## Cd8SSe7 (P3m1)
PBEsol results
lowest optical-branch frequency at the BZ center (negative for an imaginary mode): 17.00 cm^-1
mean phonon thermal conductivity κph at a temperature of 300 K: 5.428 W m-1 K-1
κL perpendicular to c at 300 K: 5.486 W m-1 K-1
lattice thermal conductivity κL along c at 300 K: 5.313 W m-1 K-1
average lattice thermal conductivity of the isotopically pure crystal at 300 K: 5.539 W m-1 K-1